1. pyrochlore Y$_{2}$V$_{2}$O$_{7}$, +2.25% biaxial strain in (111), no Poisson relaxation: DFT-r2SCAN DOS within ~0.4 eV of E$_{F}$ 0.228 states/eV per atom, spin polarization near the Fermi level 99.97 %, largest local spin magnetic moment μ$_{spin}$ 1.042 μ_B, elastic strain energy -11.43 meV/atom, ⟨σ$_{∥}$⟩ (tension positive) 9.294 GPa
2. Ba$_{6}$NiAg in P$\bar{3}$1c: DFT-r2SCAN DOS within ~0.4 eV of E$_{F}$ 0.954 states/eV per atom, G$_{VRH}$ 6.20 GPa, Young's modulus (Voigt–Reuss–Hill average) 15.78 GPa, elastic stiffness c11 20.17 GPa, elastic stiffness c12 7.01 GPa, elastic stiffness c13 6.11 GPa